Calculated properties

[DFT-r2SCAN] Mg₇Hg₄ (Ibam): magnetization M = 0.00 μB per atom
[DFT-HSE06] LiMgAs (F-43m): magnetization M = 0.00 μB per atom
[DFT-r2SCAN] KLiMoO4 (Cc): magnetization M = 0.00 μB per atom
[DFT-r2SCAN] Nb4BAs3 (R3m): magnetization M = 0.00 μB per atom
[DFT-r2SCAN] BaAg₃CuS₃ (Cmcm): magnetization M = 0.00 μB per atom
[DFT-PBEsol] LiScIn2 (P4/mmm) (remark: the magnetic order is undecided): magnetization M = 0.07 μB per atom
[DFT-r2SCAN] Ca3Co(CN)3 (P63/m): magnetization M = 0.00 μB per atom
[r2SCAN+rVV10] TlLaS2 (R-3m): magnetization M = 0.00 μB per atom
[r2SCAN+D4] bromine mononitrate (P2₁/m): magnetization M = 0.00 μB per atom
[DFT-r2SCAN] Ge2ICl3 (Pm): magnetization M = 0.00 μB per atom
[DFT-PBEsol] ZrNi₂P₂ (I4/mmm): magnetization M = 0.00 μB per atom
[DFT-r2SCAN] Yb₂SnH₂ (I4/mmm) (remark: the magnetic order is undecided): magnetization M = 0.08 μB per atom